First-principles data

Task: estimate the DFT-LDA result for (Ca, Hf)-codoped w-AlN with Ca on 16.7% and Hf on 16.7% of cation sites ((0001) film at +2% biaxial strain, one quasi-random Al32Ca8Hf8N48 cell, lowest unconstrained path found for polarization reversal in 48 formula units) (remark: not checked against measurements).
Answer: switching barrier 37.9 meV per formula unit